Calculated properties

We ran r2SCAN on AuBr₆CuK₂ [P2₁/c] and found that its net magnetic moment μ is 0.0 μB per atom.